compound; system; theory; minimum Re-Re interatomic distance in the cluster [Å]; nearest-neighbour distance to surface S [Å]; overall charge state of the cluster from Bader charge analysis [e]; cluster-projected net spin moment, Hirshfeld scheme [μ_B]; E_adh, frozen free-cluster reference (positive = bound) [eV]
Re_6 on single-layer WS2; minimum-energy surface-parallel geometry; r2SCAN+rVV10; 2.27; 2.26; 1.26; 2.4; 5.09